1. single Al adatom at a B-type step on Al(111) with 50% Ti in the edge row, at every other site: r2SCAN+rVV10 (remark: this method missed its lab check on barriers; the slab's magnetism may be an artefact; the added element's arrangement is assumed) Ed for hopping along the lower side of the step edge 0.347 eV, Ea for step descent by hopping (initial state at the upper step edge) 0.380 eV, descent saddle-point energy for the exchange mechanism, relative to the upper-edge adsorption site 0.009 eV